DFT (r2SCAN) predicts that MgPt on an a-HfO2 substrate (remark: a learned potential made the glass; this method failed a lab check: effective work function on HfO₂) has an effective work function of 3.79 eV. DFT (r2SCAN) predicts that HfCuGe2 in P4/nmm has a shear modulus of 78 GPa and a Young's modulus of 195 GPa. r2SCAN+rVV10 gives a BaMoO3 (111)/Nb5Si3 (101) junction a work of separation of 3.54 J/m², a shortest distance across of 2.03 Å and a contact potential of -0.0355 eV. r2SCAN+rVV10 predicts that a KCl (100)/AlF3 (01-12) junction has a work of separation of 0.326 J/m², a shortest distance across of 2.26 Å and an interface dipole of -1.90 eV. r2SCAN+rVV10 predicts that I4/mcm W5Si3(101) on P212121 BaSiO3(001) has a shortest distance across of 2.11 Å and an interface dipole of 3.16 eV. r2SCAN+rVV10 with HSE06 band edges predicts that P-3m1 Pr2O2S(01-11) on P42/mnm SnO2(100) (remark: 4f levels left out) has a valence offset (film less substrate) of 2.51 eV and a conduction offset (film less substrate) of 3.53 eV. DFT (r2SCAN) gives an amorphous SiO2/HfO2 stack with an oxide layer whose cations are 75% beryllium and 25% scandium (remark: a learned potential made the glass) a threshold shift of 0.051 V, an added thickness of 1.36 Å and an energy per cation from its crystalline oxide of 0.407 eV. r2SCAN+rVV10 with HSE06 band edges gives P-4m2 AlGaAs2(112) [zincblende (110)] on Fd-3m Si(110), fit 3 a valence offset (film less substrate) of -0.146 eV and a conduction offset (film less substrate) of 0.489 eV. r2SCAN+rVV10 with HSE06 band edges gives a hexagonal C (0001)/CaSe (100) Schottky contact (remark: this method failed a lab check: a barrier's change between two metals on one substrate) an electron barrier of 2.37 eV and a hole barrier of 0.479 eV. DFT (r2SCAN) gives BaMg5Bi4 in P-3m1 a density of 5.85 g/cm³, an energy above competing phases of 11 meV/atom and a cohesive energy of 2.52 eV/atom. DFT (r2SCAN) predicts that an amorphous SiO2/HfO2 stack with an oxide layer whose cations are 50% gallium and 50% niobium (remark: a learned potential made the glass) has a threshold shift of -0.053 V, an added thickness of 2.76 Å and an energy per cation from its crystalline oxide of 0.173 eV. r2SCAN+rVV10 with HSE06 band edges gives P42/mnm CoF2(101) on P42/mnm TiO2(101) a valence offset (film less substrate) of 0.287 eV and a conduction offset (film less substrate) of 1.88 eV. DFT (r2SCAN) gives Sr3PdBi2 in Pnma a density of 6.47 g/cm³, an energy above competing phases of -19 meV/atom and a cohesive energy of 3.35 eV/atom. r2SCAN+rVV10 with HSE06 band edges predicts that Pnnm PtO2(100) on Fm-3m TbN(100) (remark: 4f levels left out) has a valence offset (film less substrate) of -0.954 eV and a conduction offset (film less substrate) of 0.430 eV. r2SCAN+rVV10 predicts that a bilayer with ZrSe3 on top of ZrNCl has a binding energy of 13.7 meV/Å², a spacing of 3.46 Å and an interface dipole of 0.0369 eV. r2SCAN+rVV10 predicts that a Pt (100)/HfSiS (001) junction has a work of separation of 2.18 J/m², a shortest distance across of 2.22 Å and a contact potential of 1.04 eV. r2SCAN+rVV10 with HSE06 band edges gives R-3m Bi(0001) on Cmc21 Al4CO4(110) (remark: this method failed a lab check: a barrier's change between two metals on one substrate) an electron barrier of 2.53 eV and a hole barrier of 2.68 eV. r2SCAN+rVV10 predicts that Fm-3m Al(111) on P63/mmc AlTi4N3(0001) has a work of separation of 3.95 J/m², a shortest distance across of 2.62 Å and a contact potential of -0.714 eV. r2SCAN+rVV10 with HSE06 band edges gives Si (110) covered by Ba2PbO4 (110), coincidence cell 2 a valence offset (film less substrate) of -1.59 eV and a conduction offset (film less substrate) of -0.301 eV. r2SCAN+rVV10 gives double-layer Nb2CS2 (remark: this method failed a lab check: work of separation) a work of separation of 0.381 J/m². r2SCAN+rVV10 predicts that a CoGa3 (111)/Cu (111) junction has a work of separation of 2.42 J/m², a shortest distance across of 2.33 Å and a contact potential of -0.315 eV. DFT (r2SCAN) predicts that Ti3VC4 in Cmmm has a formation energy of -0.87 eV/atom. r2SCAN+rVV10 with HSE06 band edges gives MoTe2 on MoTeSe (remark: this method failed a lab check: barrier for holes) a hole barrier from the lower sheet into the upper of -0.616 eV. r2SCAN+rVV10 gives an YPO4 (110)/BaSnO3 (100) junction a work of separation of 0.957 J/m², a shortest distance across of 2.09 Å and an interface dipole of 1.04 eV.